* ZnEt2 adsorbed on GaN(10-10), with one NH2 on each top Ga and one H on each top N, molecular adsorption, coverage 1.01 nm⁻²: r²SCAN+rVV10 shortest bond length between an Zn atom of the adsorbate and an N atom of the surface 2.17 Å, largest Zn-C bond length change upon adsorption 0.075 Å